DFT results

r2SCAN meta-GGA predicts that a Ta-on-W substitution (TaW) in orthorhombic WTiSiGe (space group Pmm2) (1 in 8) has a lattice parameter a of 3.117 Å, a b-axis lattice constant of 8.035 Å, a c-axis lattice parameter of 4.857 Å, a mean distance between the dopant and its 12 nearest neighbours of 2.838 Å and a volume change per atom of 0.671 %. DFT (PBEsol) gives Li substituting for Au in Au (space group I4/mmm) (under +1.6% of biaxial strain in the (001) plane, 1 in 27) a lattice parameter a of 2.931 Å, a c-axis lattice parameter of 3.933 Å, a mean distance between the dopant and its 12 nearest neighbours of 2.846 Å and a volume change per atom of -0.698 %. DFT (PBEsol) gives a Sb-on-As substitution (SbAs) in cubic BAs (space group F-43m) (1 in 16) a lattice parameter a of 4.807 Å, a mean distance between the dopant and its 4 nearest neighbours of 2.210 Å and a volume change per atom of 1.847 %. DFT (PBE) gives a Zn-on-Al substitution (ZnAl) (next to 3 As and 1 P) in rhombohedral Al<sub>2</sub>PAs (space group R3m) (1 in 16) a lattice parameter a of 3.958 Å, a c-axis lattice parameter of 39.16 Å, a mean distance between the dopant and its 4 nearest neighbours of 2.447 Å and a volume change per atom of -0.143 %. DFT (PBEsol) gives a Sb-on-Se substitution (SbSe) in cubic PdSe<sub>2</sub> (space group Pa-3) (12.5% Sb) a lattice parameter a of 6.195 Å, a mean distance between the dopant and its 4 nearest neighbours of 2.614 Å and a volume change per atom of 2.151 %. DFT (PBE) gives a Ge-on-B substitution (GeB) in rhombohedral CsBe<sub>2</sub>BO<sub>3</sub>F<sub>2</sub> (space group R32) (1 in 4) a lattice parameter a of 4.565 Å, a c-axis lattice parameter of 21.69 Å, a mean distance between the dopant and its 3 nearest neighbours of 1.782 Å and a volume change per atom of 2.818 %. DFT (PBE) predicts that a (110) film of SiO2 (about 12 Å thick) has a lattice parameter a of 5.068 Å, a b-axis lattice constant of 12.48 Å, an average distance from each atom to its closest neighbor of 1.606 Å and a geometric thickness (center to center of the outermost atoms) of 11.91 Å. DFT-LDA predicts that an atomically thin sheet of MoWAs2I2 has a lattice parameter a of 3.385 Å, a b-axis lattice constant of 6.076 Å, an average distance from each atom to its closest neighbor of 2.613 Å, a geometric thickness (center to center of the outermost atoms) of 10.23 Å and a mean W–neighbor distance (8 nearest neighbors) of 2.705 Å.